## bare Ru(0001) surface relative to amorphous SiO2 with 4.1 OH nm⁻², initial uptake of RuO4 after the inhibitor butylphosphonic acid (100 Pa; a layer with a one-molecule gap in each cell wherever it stays), partial pressure of the precursor: 10 Pa
transition-state theory on rev-vdW-DF2//r²SCAN+rVV10 (no better than guessing on published processes) results
remark: this method missed its lab check on sticking probabilities; first steps on ideal surfaces, not a film's selectivity; one patch of a glass that a learned potential made; the slab has a lower form; this approach missed its lab check on selectivity; uptake on Ru(0001) is rough
decadic logarithm of the uptake rate ratio r(Ru(0001))/r(SiO2) at 150 °C: 10.7
decadic logarithm of the uptake rate ratio r(Ru(0001))/r(SiO2) at 250 °C: 9.3